First-principles data

Calculations on the (100) surface plane of YNiCuSi₂ in I4̄m2, No. 119 (9.8-Å-thick slab) with DFT (LDA) yield an E_vac − EF of 4.47 eV. With DFT (LDA), we obtain for Ir_Pt in Rh₂Pt in P3̄m1, No. 164 (1/9 substitution) (remark: doubtful: it includes the strain energy of another functional's geometry) a substitutional energy of 0.05 eV. Calculations on Rb₂Au₂SeTe in Amm2, No. 38 with DFT-PBEsol yield a harmonic mean of the directional hole effective masses of 0.672 mₑ. With r2SCAN+D3(BJ), we obtain for a sheet of YHBrI in P-3m1 (3 layers) a calculated minimum direct band gap of 3.758 eV. Calculations on the (001) surface of CsTiTe2 in C2/c (8.8 Å film) with PBEsol+DMFT yield a highest long-lived on-site d-electron moment in the paramagnetic (PM) phase of 1.230 μB and a largest instantaneous d-shell moment m_inst of 1.799 μB. With HSEsol, we obtain for CoCu2 in P-6m2 a magnetization M of 0.63 μ_B/atom. Calculations on a neutral Cr vacancy (next to 2 Cr and 10 Ni) in Cr3Ni5 in Cmmm (32-atom cell) with DFT-r2SCAN yield a mean radial shift ⟨Δr⟩ of the defect's first neighbours (negative if inward) of -0.046 Å and a largest displacement magnitude among host-lattice atoms of 0.234 Å. With DFT-HSE06, we obtain for the (110) surface plane of Nb₃Ni₂ in I4/mmm, No. 139 (6.8-Å-thick slab) a calculated energy band gap of 0.00 eV. Calculations on Pd_Cu (site 3 of 3) in TiCu₃Zn₄ in P4/mmm, No. 123 (1/12 substitution) with DFT-r2SCAN yield a DOS within ~0.4 eV of EF of 0.502 states/eV per atom. With AM05, we obtain for the (112̄0) surface plane of AgIn₃ in P6̄m2, No. 187 (8.1-Å-thick slab) (remark: doubtful: it includes the strain energy of another functional's geometry) a surface formation energy of 0.43 J m⁻². Calculations on Al_Sn in diamond cubic elemental tin (12.5% Al substitution) with DFT-PBEsol yield a DOS within ~0.4 eV of EF of 0.381 states/eV per atom. Calculations on Cd₂HgZn₃Te₆ in P31m, No. 157 with DFT (LDA) yield a CBM effective mass of 0.06 mₑ. Calculations on MnTe₂ (manganese ditelluride) in P3̄m1, No. 164 with HSEsol yield a largest single-site spin moment (m_max) of 4.086 μB. When MnTe2 (pyrite, Pa-3) is measured, the ordered moment is 5 μB (for Mn). Calculations on the (110) surface plane of Cs₂RbFeF₆ in Fm3̄m, No. 225 (6.5-Å-thick slab) with DFT-HSE06 yield an E_vac − E_CBM of 1.79 eV. Calculations on the (11-20) surface of Au2AgZn in R-3m (7.2 Å film) with DFT (LDA) (remark: doubtful) yield a DOS within ~0.2 eV of EF of 0.318 states/eV per atom. With DFT-HSE06, we obtain for Hf_V in ScVO₄ (scandium orthovanadate) in Cmcm, No. 63 (1/6 substitution) a substitutional energy of 1.60 eV.